Simulation summary

HSE06 predicts that a neutral Al-on-As antisite (site 1 of 3) in Al₄Ga₂As₃Sb₃ (Pm) (24-atom cell, from the pure elements) (remark: doubtful: it includes the strain energy of another functional's geometry) has a formation energy of 2.74 eV.